DFT results

| Crystal | Symmetry | System | Theory | Remark | Direct multiphonon capture cross-section at 300 K (hole capture at charge +1) [cm²] |
|---|---|---|---|---|---|
| bixbyite In2O3 | Ia-3 | As on O's site, net spin 1 μB at charge +2 and 0 μB at charge +1 | r²SCAN + one-dimensional multiphonon theory with HSE06 coupling | it has rearranged away from the named sites; one charge is never the lowest (negative U); the host also self-traps holes; the repulsion is overstated; such values missed their lab check badly, and real capture can be far faster | 5.7e-22 |